{"compound": "silver aluminium diselenide", "space_group": "No. 84", "method": "r2SCAN+rVV10", "energy spacing of the two uppermost valence bands [eV]": 0.32}
{"compound": "Mg3HgPo4", "space_group": "No. 215", "method": "r2SCAN+rVV10", "energy spacing of the two uppermost valence bands [eV]": 0.00}
{"compound": "C12H18O2S", "space_group": "C2", "method": "r2SCAN+rVV10", "energy spacing of the two uppermost valence bands [eV]": 0.00}
{"compound": "C12H11IN2O", "space_group": "P-1", "method": "r2SCAN+rVV10", "energy spacing of the two uppermost valence bands [eV]": 0.09}
{"compound": "LiSrInF6", "space_group": "No. 149", "method": "r2SCAN", "energy spacing of the two uppermost valence bands [eV]": 0.00}
{"compound": "Ge3As2Se6", "space_group": "No. 166", "method": "r2SCAN+rVV10", "energy spacing of the two uppermost valence bands [eV]": 0.37}
{"compound": "GeO2", "space_group": "Ima2", "method": "r2SCAN", "energy spacing of the two uppermost valence bands [eV]": 0.00}
{"compound": "C6I2F4", "space_group": "No. 14", "method": "r2SCAN+rVV10", "energy spacing of the two uppermost valence bands [eV]": 0.13}